Computed values

According to G0W0@ωB97X-D3(BJ)//ωB97X-D3(BJ), gaseous AsHPh (name: hydrido(phenyl)arsenic) (remark: not checked against measurements) has an IE of occupied level 13, numbered from the top with degenerate levels merged of 18.5 eV, an IE of occupied level 14, numbered from the top with degenerate levels merged of 18.8 eV, an IE of occupied level 15, numbered from the top with degenerate levels merged of 19.8 eV, an IE of occupied level 16, numbered from the top with degenerate levels merged of 20.0 eV, an IE of occupied level 17, numbered from the top with degenerate levels merged of 20.4 eV and an IE of occupied level 18, numbered from the top with degenerate levels merged of 23.7 eV.
At the r²SCAN level, GeTe [R3m] (polar rhombohedral structure, in biaxial tension in (10-10), equal strains in the plane, free along its normal) (remark: past the first instability in r2SCAN) shows an energy relative to the unstrained crystal at 18% in-plane biaxial strain of 179.2 meV/atom, an energy relative to the unstrained crystal at 20% in-plane biaxial strain of 206.7 meV/atom and an energy relative to the unstrained crystal at 22% in-plane biaxial strain of 233.5 meV/atom.
At the r2SCAN ΔSCF on HSE06 geometries level, an In atom (bonded to 5 O at 2.04 to 2.46 Å; 2.9 Å from the defect's centre; 1.0 Å into the amorphous InGaZnO4 from the interface) at an O vacancy with added H (charge +3; 1.6 Å into the amorphous InGaZnO4 from the interface) in a stack of amorphous Al2O3 on amorphous InGaZnO4 (remark: atoms' shifts narrowly missed their lab check; one small model of the interface; includes a wider rearrangement of the stack; an unsure alignment; atoms move off their sites; the passivant doesn't stay bonded at the defect) shows an E_B(In 3d, with defect) − E_B(In 3d, same atom without defect) of 0.56 eV.
According to LAK on r2SCAN geometries, a Zn atom (bonded to 4 O; to 5 O without the defect; 2.27 Å from the defect) at an O vacancy holding one H (charge +1; as H on metal; the missing O was bonded to 1 Ga and 3 Zn; nearest metals Zn at 1.7 Å, Zn at 2.3 Å, Zn at 2.5 Å, Zn at 2.6 Å and Ga at 3.3 Å) in gallium zinc oxide (amorphous, 1 Ga per 2 Zn) (remark: such values missed their lab check; a learned potential made the glass; includes a lasting rearrangement of the glass) has a ⁶⁷Zn quadrupole coupling C_Q (eQV_zz/h) of 17.1 MHz.
At the GGA-PBEsol level, palladium diffusion along the coincidence-site-lattice interface between rhodium (111) and titanium-terminated TiN(111) (matched at 16:13 surface cells, rotated by 13.9°, TiN strained by -0.4% and -0.4%) (remark: the same calculation in r2SCAN missed its lab check; an idealized interface; metastable, as the host can rebuild around the defect) shows an energy change on segregation from the lowest-energy site in bulk Rh (negative if energetically favourable) of -0.19 eV.
At the PW6B95-D3(BJ)//ωB97X-D3(BJ) level, the gas-phase protolysis TiCl4 + CH3CH2OH → Ti(CH3CH2O)Cl3 + HCl (remark: the same calculation in ωB97M-V missed its lab check on activation energies) shows a H(TS) − H(separated reactants) at 298 K on the singlet (S = 0) surface of 15.6 kJ mol⁻¹.
According to transition-state theory with Eckart tunneling on r2SCAN-D4//ωB97X-D3(BJ), the gas-phase ligand exchange Pt(CH3)2(cod) + SiCl4 → Pt(CH3)(cod)Cl + SiCl3CH3 (cod: 1,5-cyclooctadiene) (remark: not checked against measurements; part of the path wasn't followed, so the barrier may be higher) has a log10(k_∞/cm³ molecule⁻¹ s⁻¹) at 100 °C of -33.7, a log10(k_∞/cm³ molecule⁻¹ s⁻¹) at 200 °C of -29.9, a log10(k_∞/cm³ molecule⁻¹ s⁻¹) at 300 °C of -27.4 and a log10(k_∞/cm³ molecule⁻¹ s⁻¹) at 400 °C of -25.6.
According to HSE06 on r2SCAN geometries, an O atom (bonded to 2 In and 2 Zn; 3.97 Å from the defect) at interstitial H (charge -1; as a hydroxyl; nearest metals In at 2.6 Å, Zn at 2.6 Å, In at 2.6 Å, In at 2.9 Å and Zn at 2.9 Å) in indium zinc oxide (amorphous, 1 In per 1 Zn) (remark: such values missed their lab check; a learned potential made the glass; metals trap two of the electrons, and in HSE06 such forms are almost never as stable as charge +1; includes a lasting rearrangement of the glass) has a C_Q(¹⁷O) of 2.37 MHz.